formula & space group & case & method & remark & result \\
\hline
BAs & #216 & under equibiaxial tensile strain in the (111) plane, relaxed along the normal & DFT-PBEsol & - & mean in-plane true stress (at 12% biaxial strain) 25.3 GPa; mean in-plane true stress (at 14% biaxial strain) 26.7 GPa; mean in-plane true stress (at 16% biaxial strain) 27.5 GPa; mean in-plane true stress (at 18% biaxial strain) 27.9 GPa; mean in-plane true stress (at 20% biaxial strain) 28.0 GPa; mean in-plane true stress (at 22% biaxial strain) 27.7 GPa \\
TiAl & #123 & L1_0 structure, (001) plane stretched equally in both in-plane directions, free to relax along its normal & DFT-PBEsol & past the first instability in r2SCAN & mean in-plane true stress (at 8% biaxial strain) 8.91 GPa; mean in-plane true stress (at 9% biaxial strain) 9.01 GPa; mean in-plane true stress (at 9.5% biaxial strain) 8.87 GPa; mean in-plane true stress (at 10% biaxial strain) 8.47 GPa \\
NbN & #225 & under equibiaxial tensile strain in the (110) plane, relaxed along the normal & DFT (r2SCAN) & in r2SCAN the structure is unstable, or nearly so, even before it's strained & mean in-plane true stress (at 32% biaxial strain) 57.3 GPa \\
LiTaO3 & #161 & LiNbO3-type phase, biaxial tension in (0001), εxx = εyy, σzz = 0, z normal to the plane & RPBE & past the first instability in r2SCAN & mean in-plane true stress (at 8% biaxial strain) 8.38 GPa \\
ZnO & #186 & WZ, isotropic in-plane tensile strain in (10-10), out-of-plane σzz = 0 & DFT (r2SCAN) & - & mean in-plane true stress (at 12% biaxial strain) 21.0 GPa \\